TMS-functionalized α-cristobalite SiO$_2$(101) with 2.4 O-TMS and 2.4 OH per nm², C atom (in C5H8O2; bonded to 3 H and C; one of 2 alike) of reacted acetylacetone (enol) (turned into C6H11O2 (with CH3 from the slab, on Si)), coverage 0.61 per nm²; PBEsol ΔSCF on r2SCAN+rVV10 geometries (remark: not checked against measurements; one of several forms of this termination; other products may be lower); E$_B$(C 1s) − E$_B$(C 1s of C bonded to 3 H and C in gaseous Hacac, 1.50 Å from its heavy neighbor) -1.56 eV